Calculations on a (100) film of AgAuSc (thickness ~9 Å, Pd replacing the outermost Ag atoms) with mTASK yield a work function of 3.10 eV.
With GGA-PBEsol, we obtain for the (100) surface of SrAuIn (Pnma) (11.5 Å film) a work function of 3.84 eV.
With HSE, we obtain for the LuMg2 Laves phase (10-10) surface (5.1 Å thick layer) a work function of 3.49 eV.
Calculations on the In5NiPd4 (110) surface (P4/mmm, tetragonal) (9.0 Å thick layer) with r2SCAN+rVV10 yield a work function of 4.59 eV.
Calculations on the NiNbTa (010) surface (Fddd, orthorhombic) (8.4 Å thick layer) with r²SCAN yield a work function of 4.26 eV.
Calculations on the (100) surface of Sn2HgBi2 (P4/mbm) (4.3 Å film) with GGA-PBEsol yield a work function of 3.98 eV.
Calculations on a (110) film of GaZnPdRh (thickness ~8 Å, Al replacing the outermost Ga atoms) with r²SCAN yield a work function of 4.87 eV.
Calculations on the (110) surface of MgPdAuZn (F-43m) (11.1 Å film) with LDA yield a work function of 4.63 eV.
With r2SCAN+rVV10, we obtain for the Ni2B (001) surface (Pnma, orthorhombic) (12.5 Å thick layer) a work function of 4.99 eV.
Calculations on a (110) film of Y2MgCa (thickness t ≈ 8 Å (ordered-cell indices), Ba substitution at the outermost Ca sites) with EV93 yield a work function of 2.38 eV.
With GGA-PBEsol, we obtain for the Zr2Se (11-20) surface (P63/mmc, hexagonal) (6.9 Å thick layer) a work function of 3.59 eV.
Calculations on the Bi8AuNi3 (0001) surface (R-3, rhombohedral) (7.5 Å thick layer) with r²SCAN (remark: doubtful: the cells may differ in a second way, such as a distortion that only some of them made, so their differences needn't come from the stated change) yield a work function of 4.23 eV.
Calculations on a (110) film of AlCo2Ru (thickness ~8 Å, Pt replacing the outermost Al atoms) with r²SCAN yield a work function of 5.14 eV.
Calculations on the (100) surface of ZrRh2 (Pnma) (8.3 Å film) with r²SCAN yield a work function of 3.89 eV.
With BEEF-vdW, we obtain for the (110) surface of Ti2RuAu (P4/mmm) (4.3 Å film) a work function of 4.29 eV.
With BEEF-vdW, we obtain for a (100) film of ZnPt5Mn2 (approximately 8 Å thick, {110} in cubic notation) a work function of 4.86 eV.